When RuNiP4 (P2/m) is calculated with r²SCAN, the calculated E_g is 0.00 eV.

When NpLi7O6 (R3) is calculated with r2SCAN+U, the local magnetic moment on Np is 1.84 μB.

We ran r²SCAN on Pt4BaP6 (C2/c) and found that its hole mass 17° off the a-axis is 0.37 m_0, its b-axis hole effective mass is 0.49 m_0 and its hole effective mass at 17° from the normal to the ab plane is 1.0 m_0.

When Al7Ba2Si (P-4m2) is calculated with r²SCAN, the formation enthalpy is -0.26 eV atom⁻¹.

We ran r2SCAN+rVV10 on CaAg2Rb3Br9 (P-3m1) and found that its formation enthalpy is -1.38 eV atom⁻¹.

When AlGa9In2 (P4/mmm) is calculated with r²SCAN, the unscreened Drude plasma frequency ħω_p is 8.32 eV, the smallest principal Drude plasma energy ħω_p is 5.70 eV, the lowest plasmon energy ħω_pl is 13.19 eV, the plasmonic figure of merit −ε′/ε″ at 633 nm is 2.0, the fraction of incident sunlight absorbed by an opaque specimen is 11 % and the VLT (10 nm film) is 9 %.

We ran r2SCAN+U shifted to the HSE06 gap on CsZn2UCl8 (R-3) and found that its refractive index in the long-wavelength limit is 1.74, its high-frequency relative permittivity is 3.04, its refractive index n (λ = 589 nm) is 1.78, its optical birefringence (λ → ∞) is 0.014, its double refraction for 589 nm light is 0.017 and its Abbe number V_d is 24.

We ran r²SCAN on Sn4PdRh2 (C2/m) and found that its formation enthalpy is -0.41 eV atom⁻¹.